TiN(001) on Sr-ended SrZrO$_3$(010) / r2SCAN+rVV10 (remark: this method failed a lab check: a work of adhesion's change between two substrates) / W$_{sep}$ 0.960 J m⁻² / adhesion work (no more than twice the surface energy of the metal) 0.963 J m⁻² / contact angle 117 °
wolframite nickel tungstate (120)/hexagonal barium nickelate (10-10) interface / r2SCAN+rVV10 / W$_{sep}$ 0.986 J m⁻² / d$_{min}$ (film–substrate) 2.02 angstrom / interface dipole potential step ΔV 3.03 eV
V$_3$Ge(110) grown on AlInP$_2$(100) [zincblende (110)] / r2SCAN+rVV10 (remark: this method failed a lab check: work of separation) / W$_{sep}$ 3.76 J m⁻²
Im-3m Na(110) on I4/mmm WSi2(001) / r2SCAN+rVV10 / W$_{sep}$ 1.55 J m⁻² / d$_{min}$ (film–substrate) 2.91 angstrom / CPD -1.69 eV
Sb$_2$Te$_2$Se(0001) grown on HfO$_2$(010) (Pbca) / r2SCAN+rVV10 / W$_{sep}$ 0.410 J m⁻² / d$_{min}$ (film–substrate) 2.90 angstrom / interface dipole potential step ΔV -0.620 eV
MgMoN$_2$(10-10) grown on CuInSe$_2$(103) / r2SCAN+rVV10 / W$_{sep}$ 1.33 J m⁻² / d$_{min}$ (film–substrate) 2.56 angstrom / interface dipole potential step ΔV -1.25 eV
Mo$_2$C(010) grown on Si$_2$N$_2$O(110) / r2SCAN+rVV10 (remark: this method failed a lab check: work of separation) / W$_{sep}$ 3.01 J m⁻²
Ba$_5$Sb$_4$(201) grown on ScAuSn(110), fit 2 / r2SCAN+rVV10 / W$_{sep}$ 1.50 J m⁻² / d$_{min}$ (film–substrate) 2.79 angstrom / interface dipole potential step ΔV -1.67 eV
Cr$_2$AlC(0001) grown on BaO(100) / r2SCAN+rVV10 (remark: this method failed a lab check: work of separation) / W$_{sep}$ 0.884 J m⁻²
trigonal La$_2$O$_3$(0001) grown on LaNbO$_4$(22-1) / r2SCAN+rVV10 / W$_{sep}$ 1.65 J m⁻² / d$_{min}$ (film–substrate) 2.16 angstrom / interface dipole potential step ΔV -0.771 eV
CuSbS$_2$(001) grown on BaSnO$_3$(100) / r2SCAN+rVV10 / W$_{sep}$ 0.874 J m⁻² / d$_{min}$ (film–substrate) 2.11 angstrom / interface dipole potential step ΔV 0.221 eV
SiC(110) (F-43m) grown on Bi$_2$Te$_2$S(0001), fit 2 / r2SCAN+rVV10 / W$_{sep}$ 0.333 J m⁻² / d$_{min}$ (film–substrate) 2.98 angstrom / interface dipole potential step ΔV 0.503 eV